According to r2SCAN, Ti$_{4}$AsN$_{2}$S (space group P$\bar{6}$m2) (remark: metallic, and in good metals electrons carry most of the heat) has an electron thermal conductivity k$_{e}$ at room temperature (WF law) of 31 W/mK, a bulk modulus divided by modulus of rigidity of 1.49, a speed of longitudinal sound waves of 8.18 km/s, a speed of sound (transverse waves) of 4.87 km/s, an average elastic wave velocity v$_{m}$ of 5.39 km/s, a characteristic Debye temperature Θ of 692 K and a minimum phonon thermal conductivity of 1.9 W/mK.
At the r2SCAN level, Li$_{3}$NpSb$_{2}$Se$_{6}$ (space group C2/m) shows a net spin moment of 0.00 μ_B/atom.
At the r2SCAN level, CeRu3Si2 (space group P6/mmm) shows an interband ε$_{2}$ at 0.5 eV of 69, an interband ε$_{2}$ at 0.75 eV of 53, an interband ε$_{2}$ at 1 eV of 36, an interband ε$_{2}$ at 1.25 eV of 26, an interband ε$_{2}$ at 1.5 eV of 26 and an interband ε$_{2}$ at 2 eV of 18.
At the r2SCAN level, MnAu2 (space group I4/mmm) shows a mean atoms-in-molecules (AIM) basin volume for Mn of 10.9 Å^3 and a mean atoms-in-molecules (AIM) basin volume for Au of 19.7 Å^3.